Simulation summary

Task: estimate the RPBE ΔSCF on r²SCAN+rVV10 geometries result for an N atom (in C8H24N4Ta; bonded to 2 C and Ta, and to Mo of the surface; N-C 1.45 to 1.47 Å, N-Ta 2.35 Å, N-surface Mo 2.19 Å) of reacted Ta(NMe2)5 (split into C8H24N4Ta (on Mo) and C2H6N (on Mo)) on bare Mo(110) (coverage 0.89 per nm²) (remark: not checked against measurements; other products may be lower).
Answer: core-level N 1s binding-energy shift (relative to N bonded to 2 C and Ta in gaseous Ta(NMe2)5, a mean over 5 such atoms, after adding the adsorbate-free surface's work function) 0.24 eV

Task: estimate the r2SCAN meta-GGA result for an O atom (bonded to 1 In and 2 Ga; to 2 In and 1 Ga without the defect; 2.70 Å from the defect) at interstitial H (charge -1; as a hydroxyl; nearest metals In at 2.6 Å, In at 2.6 Å, Ga at 2.8 Å, Ga at 2.9 Å and In at 2.9 Å) in amorphous In-Ga oxide (In:Ga = 2:1) (remark: not checked against measurements; a learned potential made the glass; it may ionize in a larger cell; metals trap two of the electrons, and in HSE06 such forms are almost never as stable as charge +1; includes a lasting rearrangement of the glass; without the cell's charged background, about 0.2 eV higher per unit of positive charge; with the core hole its sign may differ).
Answer: O 1s XPS binding energy shift (initial-state approximation) referenced to the mean of all O sites in the defect-free film -0.10 eV and change in the atom's initial-state O 1s binding energy on introducing the defect 0.62 eV

Q: What does ωB97X-D3(BJ) give for the gas-phase oxidative addition IrCp + CH4 → IrH(CH3)Cp?
A: The C···H separation in the product after cleavage of this bond is 2.47 Å, the C–H Mayer bond order in the product (broken bond) is 0.03, the length of the newly formed Ir–C bond in the product is 2.04 Å, the BO_Mayer(Ir–C) of the new bond in the product is 0.97, the length of the newly formed Ir–H bond in the product is 1.61 Å and the BO_Mayer(Ir–H) of the new bond in the product is 0.94.

Task: estimate the r²SCAN ΔSCF on r²SCAN+rVV10 geometries result for a Si atom (in I3Si; bonded to 3 I, and to O of the surface) of reacted SiI4 (split into I3Si (on O) and I (on Hf)) on amorphous HfO2 with 6.7 OH per nm² (coverage 0.84 per nm²) (remark: not checked against measurements; one small patch, and a learned potential made the glass; other products may be lower).
Answer: ΔEB(Si 2p3/2) relative to Si bound to 4 I in SiI4(g) -1.93 eV, initial-state contribution to the silicon 2p3/2 chemical shift from silicon with 4 bonded iodine neighbours in SiI4 vapour -1.13 eV and final-state contribution to the Si 2p3/2 core-level shift relative to Si bonded to 4 I in gas-phase SiI4 -0.80 eV

Q: What does r²SCAN+rVV10 on rescaled PBEsol geometries give for a (6-1-50) slab of cobalt [P63/mmc, No. 194] (miscut from (10-10), no reconstruction, short first interlayer spacing on the terrace, second-lowest-energy step-edge termination (PBEsol), minimum coordination number 5 at Co) (remark: not checked against measurements; a single point with large forces left, so relaxing it would change the energy)?
A: The specific surface energy is 2.94 J/m2.
In experiments on Co (Fm-3m), the mean surface energy is 2.282 J/m² (high temperature, near melting point).

Task: estimate the r2SCAN meta-GGA result for WSi2 [I4/mmm] (C11b structure, in tension along [111], other stresses relaxed) (remark: past the first instability in r2SCAN).
Answer: frequency of the softest non-translational phonon mode in a small supercell under 12.5% tensile strain (negative values denote imaginary modes) -1.46 THz and frequency of the softest non-translational phonon mode in a small supercell under 15% tensile strain (negative values denote imaginary modes) -2.23 THz

Q: What does r²SCAN+rVV10 give for a single B adatom on bare TiN(111), ending in Ti (remark: this method missed its lab check on barriers; the program warned about an electronic state; the slab's magnetism may be an artefact)?
A: The activation energy for adatom hopping along the easiest direction is 0.787 eV.

Task: estimate the ωB97M-V//r²SCAN+rVV10 result for the ligand transfer F* + CH3COOH → CH3COO* + HF, which hands CH3COO to a top Si atom (originally bonded to 3 O and 1 F) on α-cristobalite SiO2(101) with 4.9 F per nm² (1.63 nm² cell) (remark: not checked against measurements).
Answer: ΔE_ads before reaction (negative if bound) -0.53 eV, ΔE (separated reactants → separated products) 0.44 eV, reaction energy from the separated reactants to the adsorbed products, before desorption -0.06 eV and reaction energy of the product desorption step 0.50 eV

Q: What does DD-r²SCAN give for a substitutional Tc impurity (Tc_Ge) in diamond-cubic germanium (spin-polarized, total moment 1 μB at charge state 0 and 0 μB at charge state -1) (remark: such values missed their lab check)?
A: The ΔE_rel at q = 0, initial geometry q = -1 is 0.05 eV, the Huang–Rhys factor in charge state 0, starting from the geometry of charge state -1 is 2.7, the 1D effective phonon energy ħΩ, charge 0, 0/-1 CCD is 21 meV, the ΔE_rel at q = -1, initial geometry q = 0 is 0.06 eV, the Huang–Rhys factor in charge state -1, starting from the geometry of charge state 0 is 2.6 and the 1D effective phonon energy ħΩ, charge -1, 0/-1 CCD is 21 meV.

Q: What does HSE06 hybrid DFT give for C on Si's site next to vanadium (V, which isn't a vacancy) on Si's site in 4H-SiC [P63mc] (4H polytype, charge -1, spin 1, on the quasi-cubic site of Si and the quasi-cubic site of Si, about C1 symmetry, nucleus: Si with 4 C at 1.85 to 1.90 Å, 3.03 Å from the atom with the most spin) (remark: the isotropic part lacks core polarization)?
A: The ²⁹Si a_iso is -16.7 MHz and the A_dip(²⁹Si) (A∥ = A_iso + 2A_dip) is -0.84 MHz.

Task: estimate the RPBE result for scandium nitride [Fm-3m, No. 225] (fully relaxed (110)[1-10] shear deformation) (remark: not checked against measurements; in r2SCAN an instability sets in before the peak).
Answer: engineering shear strain γm corresponding to the stress maximum 24.5 %

Q: What does r²SCAN on HSE06 geometries give for Tc on the Ge site (Tc_Ge) in argutite (germania) (charge 0, spin 3/2, about D2h symmetry, nucleus: Tc with 6 O at 1.97 to 1.98 Å, part of the defect and with the most spin) (remark: not checked against measurements)?
A: The e²qQ/h of ⁹⁹Tc is -16.0 MHz.

Q: What does PBEsol on HSE06 geometries give for Ga on the Mg site next to Ti on the Mg site (Ga_Mg–Ti_Mg) in rock-salt magnesium oxide (charge -1, spin 1, about C2v symmetry, nucleus: O with 5 Mg at 2.05 to 2.15 Å and 1 Ga at 2.18 Å, 4.56 Å from the atom with the most spin, mean of 2 alike)?
A: The isotropic hyperfine interaction with the oxygen-17 nucleus is 5.86 MHz, the ¹⁷O dipolar hyperfine coupling T (A∥ = a_iso + 2T) is 0.57 MHz, the ¹⁷O quadrupolar coupling constant CQ is -0.98 MHz and the spin density integrated over the atom's Voronoi cell is -0.009 electrons.

Task: estimate the HSE06 on r²SCAN geometries result for an O atom (bonded to 3 In and 1 Zn; 2.95 Å from the defect) at an O vacancy (charge 0; the missing O was bonded to 3 In and 1 Zn; nearest metals In at 1.6 Å, In at 2.1 Å, In at 2.4 Å, Zn at 2.7 Å and In at 3.7 Å) in amorphous indium-zinc oxide (2:1 In:Zn) (remark: such values missed their lab check; a learned potential made the glass; it may ionize in a larger cell).
Answer: ¹⁷O QCC (C_Q) -1.32 MHz

Task: estimate the r2SCAN meta-GGA result for V_O–2H complex near the interface of a-ZrO2 on a-Al2O3 (0.1 Å into the a-Al2O3 from interface 1) (remark: one site in one model; not checked against measurements).
Answer: total binding energy with respect to 2 isolated H atoms (positive = stable), with the charge state held at +1 4.92 eV, total binding energy with respect to 2 isolated H atoms (positive = stable), with the charge state held at 0 5.56 eV and binding energy against dissociation into 2 free H atoms (positive = bound), at EF = EC of amorphous ZrO2 5.56 eV

Q: What does PBE0-D3(BJ)/SMD//B3LYP-D4 with no outer waters give for the aqueous conversion of [CaBr(H2O)6]⁺ (capped octahedral, singlet) to [CaBr(H2O)5]⁺ (octahedral, singlet) (any H2O consumed or released counted as liquid water) (remark: not checked against measurements)?
A: The ΔG⦵ at 25 °C is -2.6 kJ/mol.

Q: What does ωB97M-V//r²SCAN+rVV10 give for the ligand transfer F* + AlCl(CH3)2 → CH3* + AlFCl(CH3), which hands CH3 to a top Al atom (originally bonded to 2 O and 2 F; already with 1 CH3 in place of as many F) on fluorinated α-Al2O3(0001), with 10.2 F per nm² (1.37 nm² cell) (remark: not checked against measurements; the ligand ends on another atom; the starting surface has a lower form)?
A: The ΔE (separated reactants → separated products) is -0.27 eV and the reaction energy of the product desorption step is 0.12 eV.

Q: What does r2SCAN meta-GGA give for AlP:Be (F-43m, N_Be = 7.6×10²⁰ cm⁻³, 3.12% of Al sites) (periodic neutral impurities, r2SCAN lattice of the undoped host, spin-orbit coupling neglected) (remark: the same calculation in HSE06 missed its lab check)?
A: The theoretical shift in band-gap energy when the undoped host is given as many holes, balanced by a uniform negative background charge is 0.027 eV, the optical mass m_opt with the acceptors replaced by host atoms and jellium at the same hole count is 0.645 mₑ and the unscreened ħω_p (undoped host, same hole concentration in jellium) is 1.27 eV.

Task: estimate the ωB97M-V//ωB97X-D3(BJ) result for the gas-phase reaction CoCp(CO)2 + Si(OH)(OSiH3)3 → Co(OH)(CO)2 + Si(OSiH3)3(cyclo[CHCHCHCHCH]) (second reactant: a molecular model of a lone silanol; surface modeled: silica) (remark: not checked against measurements).
Answer: enthalpy of reaction at 298 K 213.8 kJ/mol, Gibbs free energy change for the reaction at 100 °C and 1 bar 205.2 kJ/mol, Gibbs free energy change for the reaction at 200 °C and 1 bar 202.5 kJ/mol, Gibbs free energy change for the reaction at 300 °C and 1 bar 199.5 kJ/mol and Gibbs free energy change for the reaction at 400 °C and 1 bar 196.5 kJ/mol

Q: What does ωB97M-V/C-PCM//B3LYP-D4 give for H3PO4-mediated Ge–Si bond hydrolysis in Ge(SiH3)2(OH)–SiH3 (SiGe cluster model) in water (1 M etchant, +3 explicit H2O, direct reaction, no adduct formed) (remark: this method missed its lab check; ωB97M-V's barriers for Ge and SiGe are far above those from measured etch rates)?
A: The Gibbs free energy barrier at 25 °C (largest rise from the reactants or any preceding minimum) is 181.6 kJ/mol and the base-10 logarithm of the per-bond Eyring rate in s⁻¹ at 25 °C and an etchant concentration of 1 mol L⁻¹ is -19.0.

Q: What does r²SCAN with HSE06 band edges give for Si on the O site (Si_O) in rhombohedral LAO (Δμi = 0 for all elements, relative to the elemental phases) (remark: an unsure finite-size correction; not checked against measurements)?
A: The ΔHf (EF = E_VBM + Eg/2) is 9.70 eV and the lowest-formation-energy charge state at midgap is 4 e.

Q: What does RPBE//rev-vdW-DF2 give for iodine loss from adsorbed SiI2OH (SiI2OH* → SiIOH* + I*) on the Mo/Si-terminated (110) slab of tetragonal MoSi2?
A: The activation energy from the adsorbed reactant is 0.11 eV.

Task: estimate the r²SCAN+rVV10//rev-vdW-DF2 result for HCOOH* → CHOH* + O*, Ru(10-15), 1.2 chd nm⁻² precoverage (1.69 nm² cell, chd: 1,3-cyclohexadiene) (remark: not checked against measurements).
Answer: ΔE of reaction with adsorbates at infinite separation -0.89 eV

Task: estimate the rev-vdW-DF2//r²SCAN+rVV10 result for the reaction Zn* + 2 F* + 2 Hacnac(g) → Zn vacancy + Zn(acnac)2(g) + 2 HF(g) (acnac = 4-iminopent-2-en-2-olate) at a top Zn atom (originally bonded to 4 F and 1 O) on fluorinated ZnO(10-10) in the wurtzite structure, 11.9×10¹⁴ F/cm² (1.34 nm² slab cell) (remark: r2SCAN+rVV10 missed its lab check on which materials etch; the surface is metastable, as it has a lower form).
Answer: overall reaction energy per atom removed 1.52 eV

Q: What does HSE06 hybrid DFT give for a Sb antisite on the Ga site (Sb_Ga) in zinc-blende gallium antimonide [F-43m, No. 216] (ground-state configuration in each charge state) (remark: not checked against measurements)?
A: The V_rel (q = 0) is 24.1 Å3, the slope of the defect formation energy versus biaxial strain in the (001) plane (tensile positive) for charge state 0 is -93 meV/% and the dE_f/dε (uniaxial stress ∥ [110], tensile ε > 0, q = 0) is -45 meV/%.

Task: estimate the one-shot HSE06 on r²SCAN+rVV10 orbitals and geometries result for a freestanding HfO2 membrane with (111) faces and 6 cation layers, derived from the polar oIII polymorph (Pca2_1) (polar axis c, 1×2 cell, 2 OH⁻ on the positive face and 2 H⁺ on the negative face, doped with 1 Si for Hf per 90 Å² cell, dopants in the middle layers) (remark: not checked against measurements).
Answer: energy of solution of silicon from α-cristobalite, releasing monoclinic HfO2 2.438 eV per Si

Q: What does r²SCAN molecular dynamics give for one impact of a neutral 50 eV Ar atom on F- and NH-containing amorphous Si3N4 after atomic rearrangement (angle of incidence 30° (normal = 0°), 0.63 Å from N 1.0 Å below the top and 1.27 Å from H 0.8 Å below the top, 0 K, depth below the topmost host atom, negative for positions above it) (remark: one trajectory, not a mean; a learned potential made the glass)?
A: The rise in potential energy 186.8 fs into the simulation is 24.06 eV and the rise in potential energy 307.2 fs into the simulation is 17.72 eV.

Task: estimate the binary-encounter-Bethe (BEB) theory on Hartree-Fock orbitals with an ωB97M-V threshold result for gaseous AlMe(NMe3) (name: methyl(trimethylamine)aluminium) (remark: this method missed its lab check).
Answer: maximum total ionisation cross section by electron impact 17.5 Å²

Q: What does HSE06 on r²SCAN+rVV10 geometries give for a monolayer of GeTe isostructural with SnS (coherent reversal path at constant lattice) (remark: not checked against measurements; not at this method's own saddle)?
A: The polarization switching barrier is 85.56 meV per 4-atom cell.

Q: What does PBEsol ΔSCF on r²SCAN+rVV10 geometries give for a C atom (bonded to 3 C and Ru; one of 2 alike) of intact adsorbed Ru(EtCp)2 on bare AlN(10-10) (coverage 0.59 per nm²) (remark: its lab check passed, but had no case like this; partly dissociated, with a bond stretched by over 18%)?
A: The C 1s BE (vs. E_vac of the adsorbate-free surface, one-point calibration to experiment) is 289.72 eV.

Task: estimate the r²SCAN ΔSCF result for an O atom (neighbours Ga at 1.83 Å (which has 4 O), Ga at 1.87 Å (4 O), Ga at 1.91 Å (5 O); 3.2 Å from the defect) at an O vacancy (charge +2; the missing O was bonded to 3 Ga; nearest metals Ga at 1.8 Å, Ga at 2.1 Å, Ga at 2.4 Å, Ga at 2.8 Å and Ga at 3.3 Å) in Ga2O3 with an amorphous structure (remark: not checked against measurements; a learned potential made the glass; the structure isn't a minimum in HSE06; includes a lasting rearrangement of the glass; without the cell's charged background, about 0.2 eV higher per unit of positive charge).
Answer: EB(O 1s) − ⟨EB(O 1s, defect-free film)⟩ 0.62 eV

Q: What does RPBE + harmonic transition-state theory on rescaled r²SCAN geometries and vibrations give for interstitial P (P_i) diffusion in trinickel aluminide [Pm-3m, No. 221] (path through substitutional P formed by Ni kick-out, 1 bar P2 atmosphere, ideal dilute behaviour assumed, compound formation excluded) (remark: not checked against measurements; run without spin, though r2SCAN would give the crystal moments; beyond the dilute limit, so only a formal value)?
A: The log₁₀[Φ/(atoms m⁻¹ s⁻¹)] at 100 °C is 1.3.